amorphous HfO2 with 6.7 OH per nm², Ga atom (bonded to 3 Cl, and to O of the surface) of intact adsorbed GaCl3, coverage 0.84 per nm² | r2SCAN+rVV10 (remark: one small patch, and a learned potential made the glass; a bond of the surface opens) | d_min(Ga–Cl): 2.16 Å | length of the longest gallium–chlorine bond: 2.21 Å | bond length between adsorbate Ga and surface O: 1.84 Å | Δz above the uppermost heavy atom of the adsorbate-free surface: -0.1 Å